reaction CHCCHC* → 2 CHC* on Ni/Si-terminated NiSi(010) (axes b < a < c) / rev-vdW-DF2 (remark: the surface itself rearranges) / C-C distance in the transition state (breaking bond): 2.35 Å / magnitude of the transition state's imaginary frequency (rigid slab): 326 cm-1 / net Bader charge on the adsorbate in the transition state: -2.53 e / zero-point correction to the forward barrier: -0.10 eV